Simulation summary

Mo2NiO8Pb (space group P-3m1)
functional: r2SCAN+U
magnitude of the spin contribution to the nickel magnetic moment in the presence of SOC: 1.72 μ_B
spin contribution to the total magnetic moment with SOC: 2.00 μB per formula unit

Ba3PuSe7 (space group Imm2)
functional: r2SCAN+rVV10
magnitude of the spin contribution to the plutonium magnetic moment in the presence of SOC: 4.02 μ_B
spin contribution to the total magnetic moment with SOC: 3.86 μB per formula unit

CoHfRh2 (space group P4/mmm)
functional: r2SCAN
magnitude of the spin contribution to the cobalt magnetic moment in the presence of SOC: 2.09 μ_B
magnitude of the spin contribution to the rhodium magnetic moment in the presence of SOC: 0.32 μ_B
spin contribution to the total magnetic moment with SOC: 2.43 μB per formula unit

FrSe2Ti (space group C2/c)
functional: r2SCAN+rVV10
magnitude of the spin contribution to the titanium magnetic moment in the presence of SOC: 0.79 μ_B

TlMnSnCl5 (space group C2/c)
functional: r2SCAN+U+rVV10
magnitude of the spin contribution to the manganese magnetic moment in the presence of SOC: 4.33 μ_B

Cs3Pb2S6U (space group C2/m)
functional: r2SCAN+rVV10
magnitude of the spin contribution to the uranium magnetic moment in the presence of SOC: 1.10 μ_B
spin contribution to the total magnetic moment with SOC: 0.93 μB per formula unit

RbPuIrO6 (space group C2/m)
functional: r2SCAN
magnitude of the spin contribution to the oxygen magnetic moment in the presence of SOC: 0.07 μ_B
spin contribution to the total magnetic moment with SOC: 2.01 μB per formula unit

Co2PuBr8 (space group C2/m)
functional: r2SCAN+U+rVV10
magnitude of the spin contribution to the cobalt magnetic moment in the presence of SOC: 2.55 μ_B
magnitude of the spin contribution to the plutonium magnetic moment in the presence of SOC: 3.86 μ_B

Ce4Co2Sn5 (space group C2/m)
functional: r2SCAN
magnitude of the spin contribution to the cerium magnetic moment in the presence of SOC: 0.98 μ_B
magnitude of the spin contribution to the cobalt magnetic moment in the presence of SOC: 1.43 μ_B

Ba4BiTe3 (space group Pm-3m)
functional: r2SCAN+rVV10
magnitude of the spin contribution to the bismuth magnetic moment in the presence of SOC: 0.16 μ_B
spin contribution to the total magnetic moment with SOC: 0.37 μB per formula unit

Li4VI6F (space group Cm)
functional: r2SCAN+U+rVV10
magnitude of the spin contribution to the vanadium magnetic moment in the presence of SOC: 2.01 μ_B

NiPt2Ru (space group Pmmm)
functional: r2SCAN
magnitude of the spin contribution to the nickel magnetic moment in the presence of SOC: 0.80 μ_B
magnitude of the spin contribution to the ruthenium magnetic moment in the presence of SOC: 0.92 μ_B

CoNi2Pt8 (space group C2/m)
functional: r2SCAN
magnitude of the spin contribution to the cobalt magnetic moment in the presence of SOC: 2.26 μ_B
magnitude of the spin contribution to the nickel magnetic moment in the presence of SOC: 1.01 μ_B
magnitude of the spin contribution to the platinum magnetic moment in the presence of SOC: 0.30 μ_B
spin contribution to the total magnetic moment with SOC: 6.38 μB per formula unit

FrGdZnPo3 (space group Cmcm)
functional: r2SCAN+rVV10
magnitude of the spin contribution to the gadolinium magnetic moment in the presence of SOC: 7.00 μ_B

YbOsB2 (space group Pnma)
functional: r2SCAN
magnitude of the spin contribution to the ytterbium magnetic moment in the presence of SOC: 0.13 μ_B

Bi2EuMgRb2 (space group P-4m2)
functional: r2SCAN+rVV10
magnitude of the spin contribution to the europium magnetic moment in the presence of SOC: 6.86 μ_B

O12Pa3Sr5 (space group P-62m)
functional: r2SCAN
magnitude of the spin contribution to the protactinium magnetic moment in the presence of SOC: 0.20 μ_B
spin contribution to the total magnetic moment with SOC: 0.85 μB per formula unit

Ac4LiO8Rh (space group Cmmm)
functional: r2SCAN
magnitude of the spin contribution to the rhodium magnetic moment in the presence of SOC: 1.05 μ_B

I6K2MnTl (space group P1)
functional: r2SCAN+U+rVV10
magnitude of the spin contribution to the manganese magnetic moment in the presence of SOC: 4.50 μ_B
spin contribution to the total magnetic moment with SOC: 4.16 μB per formula unit

Br3LaNPu (space group C2/m)
functional: r2SCAN+rVV10
magnitude of the spin contribution to the plutonium magnetic moment in the presence of SOC: 4.00 μ_B

Cl6CsKNp (space group P-31c)
functional: r2SCAN+U
magnitude of the spin contribution to the neptunium magnetic moment in the presence of SOC: 2.73 μ_B
spin contribution to the total magnetic moment with SOC: 2.87 μB per formula unit

CsNpO4Rb (space group I4mm)
functional: r2SCAN
magnitude of the spin contribution to the neptunium magnetic moment in the presence of SOC: 0.88 μ_B

TiMnRhPt (space group F-43m)
functional: r2SCAN
magnitude of the spin contribution to the titanium magnetic moment in the presence of SOC: 0.24 μ_B
magnitude of the spin contribution to the manganese magnetic moment in the presence of SOC: 4.06 μ_B
magnitude of the spin contribution to the rhodium magnetic moment in the presence of SOC: 0.61 μ_B
magnitude of the spin contribution to the platinum magnetic moment in the presence of SOC: 0.30 μ_B
spin contribution to the total magnetic moment with SOC: 5.34 μB per formula unit

BCePt3 (space group P4mm)
functional: r2SCAN
magnitude of the spin contribution to the cerium magnetic moment in the presence of SOC: 0.77 μ_B
spin contribution to the total magnetic moment with SOC: 0.78 μB per formula unit

Ga5SbSc6 (space group Cmmm)
functional: r2SCAN
magnitude of the spin contribution to the scandium magnetic moment in the presence of SOC: 0.35 μ_B

AgIrO4Pd (space group Imma)
functional: r2SCAN
magnitude of the spin contribution to the iridium magnetic moment in the presence of SOC: 0.00 μ_B

Mn4Pd5Pt4 (space group I4/m)
functional: r2SCAN
magnitude of the spin contribution to the manganese magnetic moment in the presence of SOC: 4.08 μ_B

Cr2Se6TaTl2 (space group C2/m)
functional: r2SCAN+rVV10
magnitude of the spin contribution to the chromium magnetic moment in the presence of SOC: 3.05 μ_B
magnitude of the spin contribution to the tantalum magnetic moment in the presence of SOC: 0.45 μ_B
spin contribution to the total magnetic moment with SOC: 6.96 μB per formula unit

ZrRhIrSn (space group F-43m)
functional: r2SCAN
magnitude of the spin contribution to the rhodium magnetic moment in the presence of SOC: 0.48 μ_B

NiIr4ZnGa2 (space group P4/mmm)
functional: r2SCAN
magnitude of the spin contribution to the nickel magnetic moment in the presence of SOC: 1.14 μ_B
magnitude of the spin contribution to the iridium magnetic moment in the presence of SOC: 0.24 μ_B
spin contribution to the total magnetic moment with SOC: 2.07 μB per formula unit

CoF2O3W (space group Cmcm)
functional: r2SCAN+U
magnitude of the spin contribution to the cobalt magnetic moment in the presence of SOC: 2.59 μ_B

Rb4Sc3Te8U (space group R-3m)
functional: r2SCAN+rVV10
magnitude of the spin contribution to the uranium magnetic moment in the presence of SOC: 2.58 μ_B
spin contribution to the total magnetic moment with SOC: 2.88 μB per formula unit